r2SCAN meta-GGA run on AgPSe in Pnma, -1.6% biaxial strain in the (001) plane finished: distance from P to its farthest first-shell neighbor = 2.398 Å, strain perpendicular to the (001) plane = 1.762 %
SCAN run on ferberite (FeWO4) in P2/c, +2.25% biaxial strain in the (001) plane finished: magnetization M = 0.67 μ_B/atom
GGA-PBEsol run on MgZnGeSiAs4 in I-4, +2.4% uniaxial strain along [110] finished: strain energy = 3.195 meV per atom, uniaxial tensile stress (negative in compression) = 1.855 GPa
r2SCAN+D3(BJ) run on C5H5FIN in P2_1/m (remark: doubtful) finished: hole effective mass mh* harmonically averaged over directions = 2.324 mₑ